Relaxed structures from a DFT study of O on As's site at the B core of the 30° Shockley partial in BAs (F-43m)

They can include metastable forms and reference structures, such as a clean host or a free molecule. Learned potentials proposed many of the starting structures, and made any amorphous part.

The defect in the dipole's cell (As287B288O, charge +1), relaxed in r2SCAN:
576
Lattice="18.0959 -16.6167 0.8433 17.1672 16.6167 -0.6945 0 0 13.5337" pbc="T T T"
As 10.553 7.956 -0.277
B 12.527 8.642 -0.18
B 24.258 8.633 -0.199
As 12.545 10.729 -0.174
B 14.577 3.106 -0.056
As 14.526 5.179 -0.117
As 20.396 5.176 -0.085
B 16.482 5.865 -0.092
B 22.335 5.872 -0.125
As 16.464 7.936 -0.109
As 22.317 7.934 -0.139
B 18.42 8.623 -0.1
As 18.426 10.694 -0.081
B 14.527 11.391 -0.096
B 20.378 11.38 -0.095
As 18.508 2.411 -0.014
B 20.443 3.108 -0.036
As 14.58 13.462 -0.039
As 20.404 13.452 -0.043
B 16.55 14.162 -0.004
As 16.662 -0.354 0.092
B 12.799 0.332 0.08
B 18.592 0.34 0.073
B 22.66 -2.41 0.221
As 10.905 -0.388 0.155
B 10.94 -2.473 0.261
B 9.052 -5.306 0.41
B 26.704 -5.083 0.447
As 9.053 -3.285 0.402
As 26.728 -2.939 0.367
As 7.09 -5.94 0.506
O 29.105 -0.717 0.481
B 5.177 -2.475 0.61
B 28.852 -2.127 0.551
As 5.225 -0.373 0.743
B 3.341 0.352 0.827
As 34.774 -0.36 0.968
B 32.859 0.358 0.99
As 3.548 2.436 1.009
B 5.553 3.114 1.083
As 5.597 5.194 1.156
B 29.14 3.145 1.341
B 7.583 5.862 1.316
As 29.147 5.214 1.353
B 9.569 8.68 1.376
As 9.648 2.365 1.499
As 27.214 2.501 1.531
As 11.563 5.173 1.49
B 25.251 5.905 1.46
As 13.515 7.95 1.527
As 25.24 7.956 1.463
B 11.607 3.093 1.563
B 23.359 3.124 1.603
As 17.469 5.173 1.611
As 23.32 5.191 1.556
B 13.528 5.87 1.553
B 19.416 5.863 1.604
As 19.396 7.93 1.588
B 15.482 8.628 1.577
B 21.342 8.618 1.563
As 15.496 10.702 1.597
As 21.342 10.681 1.578
B 17.458 11.391 1.619
As 8.094 -0.565 1.75
B 21.533 0.348 1.736
As 15.574 2.411 1.662
As 21.433 2.418 1.658
B 17.518 3.103 1.663
As 17.501 13.465 1.678
B 19.458 14.16 1.675
As 13.747 -0.363 1.806
As 19.599 -0.352 1.766
As 25.391 -0.318 1.776
B 9.904 0.313 1.812
B 15.677 0.34 1.773
As 15.796 -14.174 1.862
B 17.754 -13.472 1.851
As 17.801 -11.401 1.913
B 19.764 -10.711 1.927
As 15.851 -5.88 1.939
B 17.797 -5.187 1.925
As 17.752 -3.116 1.876
B 13.838 -2.435 1.89
B 19.698 -2.423 1.872
B 13.917 -10.705 1.972
As 13.919 -8.64 1.987
As 19.782 -8.636 1.952
B 15.866 -7.948 1.953
B 21.748 -7.947 1.991
As 21.742 -5.868 1.972
B 11.946 -5.214 1.998
B 23.709 -5.169 2.029
As 11.914 -3.146 1.955
As 23.678 -3.092 1.96
B 25.651 -2.373 2.013
As 25.698 -8.65 2.132
B 10.024 -7.986 2.091
As 10.017 -5.936 2.094
B 8.07 -2.572 2.084
As 27.679 -5.824 2.182
B 6.119 -5.257 2.219
B 29.649 -5.124 2.319
As 6.13 -3.204 2.253
As 29.696 -3.003 2.355
B 6.346 0.317 2.412
B 31.701 -2.435 2.502
As 2.384 -0.362 2.502
B 0.465 0.353 2.545
B 26.894 0.747 2.507
As 31.871 -0.357 2.635
As 6.556 2.386 2.768
As 30.114 2.545 3.038
B 30.188 0.548 3.13
B 8.578 3.031 3.093
As 8.579 5.143 3.053
B 10.554 5.861 3.143
B 28.168 5.918 3.06
As 10.552 7.963 3.103
B 26.197 3.283 3.195
As 26.204 5.291 3.151
As 22.321 7.934 3.243
B 24.266 8.623 3.182
B 12.521 8.661 3.192
As 12.532 10.76 3.196
As 12.619 2.401 3.304
As 24.309 2.462 3.314
B 14.572 3.103 3.328
B 20.449 3.106 3.346
As 14.523 5.177 3.265
As 20.401 5.175 3.296
B 16.481 5.863 3.291
B 22.341 5.872 3.258
As 16.464 7.935 3.272
B 18.42 8.623 3.282
As 18.429 10.695 3.3
B 14.516 11.409 3.282
B 20.384 11.383 3.286
As 20.419 13.456 3.336
B 24.347 0.372 3.439
As 18.513 2.412 3.367
As 14.564 13.485 3.351
B 16.536 14.17 3.383
As 18.706 -14.175 3.529
As 16.68 -0.353 3.47
As 22.464 -0.342 3.471
B 12.74 0.332 3.483
B 18.613 0.341 3.45
B 20.682 -13.476 3.552
B 14.887 -13.425 3.596
As 14.897 -11.369 3.645
As 20.736 -11.402 3.619
B 16.844 -10.694 3.619
As 16.849 -8.628 3.64
B 18.802 -7.942 3.64
As 18.787 -5.872 3.626
B 14.87 -5.192 3.631
B 20.742 -5.184 3.645
As 14.827 -3.123 3.584
As 20.696 -3.114 3.589
B 10.927 -2.461 3.648
B 16.763 -2.424 3.555
B 22.646 -2.409 3.609
As 10.809 -0.395 3.559
B 22.713 -10.721 3.679
As 22.736 -8.637 3.699
B 12.945 -7.953 3.692
As 12.932 -5.891 3.679
As 11.005 -8.652 3.759
B 24.71 -7.948 3.792
As 24.716 -5.85 3.756
B 9.028 -5.242 3.798
B 26.693 -5.131 3.84
As 9.016 -3.175 3.794
As 26.705 -3.025 3.79
As 7.09 -5.936 3.888
B 5.207 -2.48 3.989
B 28.738 -2.373 4.083
As 5.342 -0.393 4.1
B 3.414 0.342 4.18
B 27.153 0.628 4.184
As 34.733 -0.353 4.361
As 28.933 -0.306 4.417
B 32.799 0.381 4.437
As 3.561 2.429 4.383
B 5.559 3.106 4.455
As 5.6 5.188 4.535
B 29.123 3.245 4.726
As 29.141 5.275 4.739
B 7.584 5.855 4.698
As 27.2 2.573 4.812
B 9.566 8.665 4.764
As 9.622 2.355 4.888
B 11.594 3.084 4.947
As 11.557 5.168 4.873
B 13.524 5.868 4.931
B 25.245 5.915 4.878
As 13.512 7.951 4.902
As 25.238 7.962 4.866
B 21.342 8.617 4.945
As 15.577 2.411 5.042
B 17.52 3.103 5.044
B 23.343 3.135 5.004
As 17.47 5.172 4.992
As 23.313 5.199 4.951
B 19.416 5.862 4.986
As 19.396 7.929 4.97
B 15.481 8.629 4.954
As 15.494 10.705 4.972
As 21.34 10.678 4.962
B 17.459 11.392 4.997
B 19.464 14.16 5.05
As 25.48 -0.284 5.082
B 15.687 0.34 5.142
As 21.422 2.421 5.053
As 17.505 13.466 5.054
B 17.758 -13.468 5.243
As 13.764 -0.362 5.17
As 19.584 -0.351 5.17
B 9.797 0.3 5.249
B 21.506 0.35 5.151
As 15.797 -14.154 5.268
As 17.802 -11.395 5.301
B 19.764 -10.708 5.314
As 19.782 -8.633 5.337
B 15.871 -7.94 5.338
As 15.852 -5.874 5.325
B 17.798 -5.184 5.31
As 11.918 -3.146 5.331
As 17.751 -3.115 5.261
As 23.677 -3.083 5.343
B 13.842 -2.434 5.268
B 19.694 -2.422 5.259
B 13.923 -10.683 5.359
As 13.924 -8.626 5.374
B 21.748 -7.946 5.376
As 21.742 -5.866 5.356
B 11.948 -5.214 5.377
B 23.709 -5.166 5.413
B 25.647 -2.349 5.39
As 25.696 -8.66 5.517
B 10.023 -7.984 5.466
As 10.018 -5.936 5.459
As 27.674 -5.85 5.579
B 6.115 -5.263 5.606
B 8.045 -2.567 5.551
B 29.655 -5.177 5.734
As 6.118 -3.214 5.652
As 29.692 -3.092 5.803
B 31.69 -2.432 5.896
As 8.035 -0.562 5.913
As 2.408 -0.362 5.854
B 6.234 0.333 5.851
B 0.486 0.356 5.908
As 31.798 -0.341 6.105
B 29.86 0.412 6.228
As 6.529 2.396 6.163
As 30.038 2.485 6.368
As 8.573 5.14 6.44
B 8.567 3.034 6.481
As 26.232 5.221 6.546
B 10.552 5.853 6.529
B 28.167 5.927 6.457
As 10.553 7.95 6.489
B 26.251 3.15 6.574
As 14.525 5.179 6.645
B 22.333 5.877 6.645
As 22.316 7.937 6.629
B 12.528 8.635 6.579
B 24.257 8.635 6.57
As 12.547 10.717 6.588
As 12.628 2.403 6.684
As 24.336 2.448 6.686
B 14.577 3.106 6.708
B 20.438 3.11 6.733
As 20.395 5.177 6.682
B 16.483 5.864 6.672
As 16.465 7.935 6.653
B 18.42 8.622 6.664
As 18.427 10.693 6.681
B 14.524 11.394 6.663
B 20.379 11.38 6.669
As 14.576 13.469 6.727
As 20.406 13.452 6.72
As 22.541 -0.338 6.838
B 12.799 0.333 6.846
B 18.589 0.341 6.84
B 24.485 0.385 6.782
As 18.505 2.412 6.753
B 16.55 14.165 6.761
As 18.717 -14.174 6.912
B 20.69 -13.479 6.93
B 16.757 -2.424 6.94
As 10.906 -0.388 6.922
As 16.66 -0.353 6.858
B 14.832 -13.458 6.984
As 14.876 -11.389 7.033
As 20.739 -11.405 7.001
B 16.831 -10.705 7.004
As 16.844 -8.634 7.025
B 18.799 -7.945 7.025
As 18.786 -5.873 7.01
B 14.866 -5.19 7.017
B 20.742 -5.183 7.029
As 14.822 -3.121 6.969
As 20.698 -3.109 6.971
B 10.94 -2.474 7.028
B 22.652 -2.408 6.993
B 22.714 -10.727 7.061
As 22.734 -8.642 7.082
B 12.942 -7.95 7.08
As 12.926 -5.888 7.066
As 24.709 -5.855 7.141
As 10.996 -8.64 7.152
B 24.707 -7.953 7.175
B 9.053 -5.307 7.179
B 26.681 -5.134 7.226
As 9.054 -3.285 7.17
As 26.685 -3.023 7.18
As 7.091 -5.939 7.273
B 5.178 -2.477 7.374
B 28.706 -2.375 7.499
As 5.225 -0.374 7.505
B 3.34 0.352 7.589
As 34.774 -0.358 7.729
B 32.858 0.355 7.78
As 3.547 2.434 7.777
As 28.837 -0.298 7.912
B 5.552 3.11 7.85
As 5.595 5.189 7.924
B 29.11 3.189 8.109
As 29.139 5.236 8.122
B 7.58 5.854 8.084
B 9.566 8.658 8.146
B 25.246 5.919 8.243
As 25.237 7.963 8.238
As 9.648 2.364 8.266
As 27.177 2.527 8.291
B 11.607 3.091 8.33
As 11.564 5.17 8.257
As 23.316 5.197 8.327
B 13.529 5.864 8.316
As 13.518 7.94 8.289
B 15.485 8.623 8.338
B 21.342 8.619 8.331
As 21.342 10.681 8.345
As 15.573 2.413 8.429
As 21.428 2.421 8.427
B 17.518 3.104 8.431
B 23.35 3.132 8.376
As 17.468 5.174 8.377
B 19.415 5.864 8.372
As 19.395 7.931 8.355
As 15.501 10.696 8.355
B 17.462 11.388 8.382
As 17.51 13.462 8.438
B 19.464 14.159 8.437
As 8.093 -0.566 8.515
As 19.593 -0.35 8.536
As 25.386 -0.298 8.539
B 15.677 0.342 8.541
B 21.521 0.35 8.51
As 15.796 -14.173 8.637
B 17.753 -13.473 8.62
As 17.75 -3.115 8.643
B 19.693 -2.422 8.639
As 13.747 -0.362 8.574
B 9.903 0.312 8.579
As 17.8 -11.402 8.683
B 13.914 -10.697 8.746
B 19.762 -10.713 8.696
As 19.78 -8.638 8.72
B 15.867 -7.945 8.722
As 15.851 -5.878 8.708
As 21.736 -5.873 8.74
B 17.797 -5.186 8.693
As 11.914 -3.145 8.724
As 23.662 -3.096 8.73
B 13.839 -2.434 8.658
As 13.92 -8.636 8.758
B 21.744 -7.951 8.759
B 11.946 -5.213 8.768
B 23.698 -5.176 8.798
B 25.616 -2.364 8.783
As 25.694 -8.663 8.901
B 10.023 -7.983 8.87
As 10.016 -5.933 8.867
B 8.07 -2.572 8.851
B 27.155 0.569 8.948
As 27.677 -5.861 8.958
B 6.119 -5.258 8.987
As 6.13 -3.204 9.02
B 29.666 -5.205 9.108
As 29.709 -3.131 9.16
B 6.343 0.315 9.177
B 31.715 -2.453 9.268
As 2.387 -0.363 9.263
B 0.471 0.349 9.309
As 31.905 -0.369 9.444
B 30.032 0.34 9.526
As 6.555 2.384 9.535
As 30.082 2.435 9.731
As 8.578 5.138 9.822
B 28.172 5.903 9.841
B 8.577 3.028 9.86
B 26.205 3.279 9.942
As 26.207 5.283 9.927
B 10.554 5.853 9.913
As 10.554 7.951 9.874
As 14.523 5.176 10.033
B 22.34 5.873 10.028
As 16.464 7.935 10.039
As 22.32 7.935 10.013
B 12.531 8.629 9.964
B 18.42 8.623 10.049
B 24.265 8.625 9.956
As 12.552 10.707 9.971
B 14.53 11.384 10.045
As 12.618 2.402 10.072
As 18.513 2.413 10.136
As 24.322 2.455 10.066
B 14.572 3.103 10.096
B 20.449 3.107 10.116
As 20.4 5.176 10.066
B 16.48 5.864 10.058
As 18.43 10.695 10.066
B 20.384 11.383 10.053
As 14.594 13.453 10.102
As 20.419 13.456 10.103
B 16.556 14.16 10.142
As 16.679 -0.352 10.239
As 22.47 -0.34 10.234
B 18.612 0.342 10.221
B 24.352 0.368 10.174
As 18.702 -14.179 10.298
B 20.678 -13.478 10.32
B 16.762 -2.424 10.324
As 10.808 -0.395 10.327
B 12.74 0.332 10.251
B 14.846 -13.473 10.359
As 14.88 -11.403 10.413
As 20.733 -11.406 10.388
B 16.83 -10.71 10.386
B 22.71 -10.725 10.447
As 16.842 -8.639 10.408
B 18.796 -7.949 10.408
As 12.931 -5.894 10.449
As 18.783 -5.877 10.394
B 14.869 -5.193 10.4
B 20.737 -5.187 10.413
As 14.827 -3.124 10.352
As 20.69 -3.116 10.355
B 10.926 -2.46 10.416
B 22.634 -2.409 10.376
As 11.007 -8.663 10.536
As 22.732 -8.642 10.467
B 12.945 -7.957 10.463
As 24.71 -5.86 10.522
As 26.694 -3.047 10.547
B 24.705 -7.955 10.559
B 9.028 -5.241 10.57
B 26.683 -5.146 10.602
As 9.015 -3.174 10.563
As 7.089 -5.935 10.66
B 5.207 -2.48 10.757
B 28.734 -2.432 10.825
B 27.228 0.541 10.77
As 5.341 -0.393 10.868
B 3.413 0.341 10.947
As 28.986 -0.382 11.125
As 34.757 -0.363 11.131
B 32.836 0.337 11.176
As 3.56 2.428 11.151
B 5.559 3.105 11.223
As 5.6 5.188 11.302
As 27.216 2.484 11.509
B 29.142 3.13 11.479
As 29.154 5.194 11.502
B 7.583 5.855 11.466
B 9.565 8.665 11.532
As 11.557 5.166 11.643
B 25.252 5.904 11.648
As 25.241 7.954 11.639
As 9.621 2.355 11.656
B 11.594 3.083 11.716
As 23.319 5.192 11.717
B 13.525 5.864 11.704
As 13.515 7.944 11.679
As 19.394 7.93 11.739
B 15.484 8.625 11.726
B 21.34 8.617 11.714
As 15.5 10.698 11.744
As 21.338 10.678 11.731
As 25.521 -0.289 11.777
As 15.577 2.412 11.811
As 21.431 2.419 11.819
B 17.52 3.104 11.813
B 23.356 3.127 11.762
As 17.469 5.174 11.761
B 19.415 5.863 11.754
B 17.463 11.388 11.767
As 17.509 13.461 11.822
B 19.466 14.159 11.819
As 13.764 -0.362 11.938
As 19.589 -0.352 11.939
B 15.687 0.341 11.911
B 21.516 0.348 11.915
As 15.779 -14.191 12.026
B 17.74 -13.479 12.01
As 17.75 -3.117 12.03
B 13.841 -2.434 12.036
B 19.694 -2.423 12.027
B 9.796 0.3 12.017
As 17.793 -11.407 12.067
B 13.915 -10.711 12.124
B 19.758 -10.713 12.081
As 13.92 -8.646 12.141
As 19.779 -8.638 12.104
B 15.864 -7.951 12.105
B 21.745 -7.947 12.143
As 15.849 -5.882 12.093
As 21.741 -5.868 12.123
B 11.948 -5.215 12.145
B 17.795 -5.188 12.078
As 11.917 -3.147 12.099
As 23.675 -3.083 12.1
B 25.633 -2.347 12.135
B 10.025 -7.991 12.237
As 10.019 -5.94 12.228
B 23.706 -5.165 12.176
As 25.696 -8.66 12.284
As 27.677 -5.85 12.342
B 8.043 -2.565 12.319
B 6.113 -5.262 12.376
As 6.116 -3.212 12.42
B 29.668 -5.212 12.49
As 29.736 -3.15 12.507
B 31.737 -2.478 12.634
As 2.413 -0.363 12.628
B 6.232 0.334 12.62
As 8.034 -0.561 12.682
B 0.493 0.349 12.676
As 31.841 -0.396 12.833
As 6.529 2.397 12.93
B 29.801 0.038 13.005
As 29.999 2.302 13.162
B 8.567 3.035 13.248
As 8.574 5.143 13.207
B 28.18 5.887 13.21
B 26.28 3.085 13.309
As 26.249 5.181 13.303
B 10.552 5.857 13.297
As 24.352 2.434 13.445
B 24.527 0.381 13.515
As 12.628 2.403 13.452
As 22.565 -0.342 13.598
As 18.714 -14.177 13.675
B 14.791 -13.523 13.749
B 20.688 -13.478 13.697
As 14.821 -3.124 13.736
As 20.702 -3.11 13.738
B 16.757 -2.426 13.708
As 14.857 -11.432 13.795
As 20.739 -11.404 13.767
B 16.817 -10.726 13.77
B 22.716 -10.722 13.827
As 16.836 -8.648 13.791
As 22.739 -8.634 13.848
B 12.942 -7.96 13.842
B 18.794 -7.952 13.791
As 12.925 -5.895 13.83
As 18.785 -5.877 13.777
B 14.864 -5.194 13.783
B 20.743 -5.185 13.795
As 11.002 -8.665 13.914
B 24.715 -7.938 13.94
As 24.724 -5.832 13.901
